Computed values

clean Ru(0001) surface, reaction Ru(tmm)(CO)3 → Ru(tmm)(CO)2* + CO* (Ru(tmm)(CO)3 = tricarbonyl(trimethylenemethane)ruthenium) at a full inhibitor layer of aniline (bound by aniline → C6H6N* + ½ H2; 1.9 per nm²), cell footprint 1.57 nm² by r2SCAN+rVV10 → min of the two reacting Ru-C distances at the TS 2.56 Å, longer forming-or-breaking Ru-C distance at the TS 2.75 Å, reacting Ru–Ru distance in the transition state 3.00 Å
bare Cu(111), reaction Ru(EtCp)2 → Ru(EtCp)* + EtCp* (Ru(EtCp)2 = bis(ethylcyclopentadienyl)ruthenium) at a full inhibitor layer of acetic acid (bound by AcOH → C2H3O2* + ½ H2; 6.7 per nm²), less one molecule per cell,, 1.48 nm² cell by r2SCAN+rVV10 (remark: an unconfirmed saddle; the inhibitors move aside, over an unknown barrier) → reacting ruthenium–carbon distance at the transition state, shortest of 5 3.46 Å, largest of 5 reacting Ru–C interatomic distances at the saddle point 5.16 Å, d(Ru–Cu) of the reacting pair at the TS 3.55 Å, d(C–Cu) of the reacting pair at the TS 4.56 Å